compound  space group  system  theory  remark  result  lab value
θ-Al2Cu  I4/mcm  V substituting for Cu, 25% V  DFT (r2SCAN)  -  DOS near EF (about ±0.4 eV) 0.491 states/eV per atom  -
monoclinic Ga19Sn2P15Sb6  Cm  two dopants in close proximity  DFT-PBEsol  -  pair interaction energy (negative = attractive) 0.026 eV  -
Ti2AlSn  P4/mmm  Mo substituting for Ti, 1 in 16  DFT-PBEsol  doubtful  energy of substitution 0.97 eV  -
AuNi3Sn3  Cm  -  r²SCAN+rVV10  -  theoretical band-gap energy 0.00 eV  -
cubic RuCu3Al8  Pm-3m  neutral antisite Al on the Cu sublattice, supercell size: 24 atoms, reference: pure elements  DFT (r2SCAN)  -  formation energy E_f 0.91 eV  -
monoclinic Hf2Zr5TiC4N4  C2/m  -  DFT (r2SCAN)  -  density 8.251 g cm⁻³; average nearest-neighbor distance ⟨dNN⟩ 2.266 Å; unit-cell parameter a 21.27 Å; unit cell dimension b 3.255 Å; c 5.633 Å; β (conventional cell) 95.07 degrees  -
CuSbS2  C2/c  (110) surface, 14.7 Å film  sX-LDA  doubtful: this k-mesh is coarse for a metal  E_vac − E_CBM 4.76 eV  CuSbS2 (Pnma): electron affinity 3.43 eV (XPS)
In4Se3S  -  Sb-on-Se substitution (site 3 of 3) in a sheet, 1 out of 12  DFT-PBEsol  doubtful  E_vac − E_CBM 5.57 eV  -
orthorhombic Pb8S7Se  Cmmm  neutral antisite Se on the S sublattice (site 3 of 3), supercell size: 32 atoms, reference: pure elements  DFT (LDA)  doubtful: it includes the strain energy of another functional's geometry  formation energy E_f 0.18 eV  -
Zr4SiC2P  P-6m2  (11-20) surface, 5.0 Å film  DFT-PBEsol  -  DOS near EF (about ±0.2 eV) 0.483 states/eV per atom  -
monoclinic Hg3Zn5Te8  Cm  -  WC  -  theoretical largest gap near EF 0.424 eV; theoretical HOMO-LUMO gap 0.424 eV  -
orthorhombic CdHg2SSe2(100) surface  Cmc21  19.2 Å thick film  BLYP  -  ionization potential 5.26 eV  -